First-principles data

V_O near the orthorhombic Hf0.5Zr0.5O2(100)/amorphous SiO2 interface, 5.8 Å from interface 2 in a-SiO2, coordinated by 2 Si
functional: HSE
remark: one site in one model; a metastable level; this method missed its lab check
vertical level above valence band of orthorhombic Hf0.5Zr0.5O2 (charge +2 to +1): 4.45 eV
relaxation energy after the vertical transition (charge +2 to +1): 3.21 eV
mass-weighted displacement ΔQ between the charge states (+2/+1): 8.1 amu^½ Å